PdRb<sub>2</sub>O<sub>2</sub>(0 1 0) slab (Immm); r²SCAN; E<sub>surf</sub>: 0.78 J/m2
ordered Hf<sub>0.5</sub>Ti<sub>0.5</sub>W<sub>2</sub>(3 1 1) slab (F-43m); r²SCAN; E<sub>surf</sub>: 3.16 J/m2
Ca3Bi4 (Fdd2), (101) surface; r²SCAN; E<sub>surf</sub>: 0.47 J/m2
Co<sub>2</sub>Fe<sub>5</sub>(0001) slab (R-3m); r²SCAN+rVV10; E<sub>surf</sub>: 3.18 J/m2
AgCu<sub>2</sub>AsTe<sub>4</sub>(102) (I-4); r²SCAN; E<sub>surf</sub>: 0.25 J/m2
Zn<sub>2</sub>Zr<sub>4</sub>O(0 0 1) slab (C2/m); r²SCAN; E<sub>surf</sub>: 1.81 J/m2
zircon-type CrCaO<sub>4</sub>(1 0 0) slab, non-spin-polarized; r²SCAN; E<sub>surf</sub>: 0.37 J/m2
ZnMgSi<sub>2</sub>P<sub>4</sub>(1 0 3) slab (I-4); r²SCAN+rVV10 (remark: may be polar); E<sub>surf</sub>: 1.17 J/m2
Y<sub>3</sub>Ge<sub>5</sub>(1 3 5) slab (Fdd2); r²SCAN; E<sub>surf</sub>: 0.90 J/m2
Ta<sub>3</sub>NaN<sub>5</sub>(1 0 0) slab (Cmcm); r²SCAN; E<sub>surf</sub>: 1.20 J/m2
Y<sub>2</sub>SiTe(10-14) slab (R-3m); r²SCAN; E<sub>surf</sub>: 0.68 J/m2
HoIr<sub>3</sub>Ge<sub>7</sub>(11-23) (R-3c); r²SCAN+rVV10; E<sub>surf</sub>: 1.44 J/m2
Mg<sub>2</sub>SbN<sub>3</sub>(1 0 -1) slab (C2/m); r²SCAN; E<sub>surf</sub>: 1.19 J/m2
ordered Mg<sub>0.25</sub>Cd<sub>0.75</sub>S(3 3 1) slab (P-43m); r²SCAN+rVV10; E<sub>surf</sub>: 0.78 J/m2
chalcopyrite SnZnAs<sub>2</sub>(1 0 1) slab; r²SCAN+rVV10 (remark: may be polar); E<sub>surf</sub>: 0.93 J/m2
LuNi5 (P6/mmm), (10-11) surface; r²SCAN; E<sub>surf</sub>: 2.24 J/m2
Ti<sub>5</sub>N<sub>2</sub>(2 1 -1) slab (C2/c); r²SCAN; E<sub>surf</sub>: 2.40 J/m2
InMg<sub>2</sub>AgSe<sub>4</sub>(0 0 1) slab (Cm); r²SCAN; E<sub>surf</sub>: 0.42 J/m2
Ba3Ga3TaSi2O14 (P321), (02-21) surface; r²SCAN (remark: may be polar); E<sub>surf</sub>: 1.25 J/m2
Bi<sub>5</sub>Se<sub>8</sub>(1 1 0) slab (F-43m); r²SCAN+rVV10; E<sub>surf</sub>: 0.26 J/m2
Cu<sub>4</sub>Pd<sub>8</sub>La(1 1 0) slab (I4/mmm); r²SCAN; E<sub>surf</sub>: 1.62 J/m2
Co<sub>4</sub>MnHf(1 0 0) slab (F-43m); r²SCAN; E<sub>surf</sub>: 2.53 J/m2
PdSeO4 (C2/c), (110) surface; r²SCAN+rVV10; E<sub>surf</sub>: 0.53 J/m2
Zr<sub>2</sub>RaO<sub>5</sub>(1 1 0) slab (C2/m); r²SCAN; E<sub>surf</sub>: 1.06 J/m2